The reaction O-H* + HfCl4 → O-HfCl3* + HCl at a full inhibitor layer of methanesulfonic acid (bound by MeSO3H + OH* → CH3SO3* + H2O; 3.4 per nm²) on amorphous SiO2 with 4.1 OH per nm² (1.45 nm² cell, gas at 10 Pa) was studied in transition-state theory on optB88-vdW//r2SCAN+rVV10 (remark: not checked against measurements; one patch of a glass that a learned potential made; the slab has a lower form; with estimated vibrations), where its base-10 logarithm of the unimolecular rate constant from the adsorbed state in s⁻¹ at 250 °C equals -1.4.